DD-PBE0 on HSE06 geometries predicts that the complex formed by a substitutional Sc impurity at the Ga site and the F interstitial in wurtzite gallium nitride (charge 0, spin 1/2, about Cs symmetry, nucleus: Ga with 4 N at 1.95 to 1.96 Å, 2.7 Å from the atom with the most spin) (remark: this charge is never the stable one; the isotropic part lacks core polarization) has a Fermi contact term for ⁶⁹Ga of -22.3 MHz and a dipolar hyperfine coupling T(⁶⁹Ga) (A∥ = A_iso + 2T) of 0.71 MHz.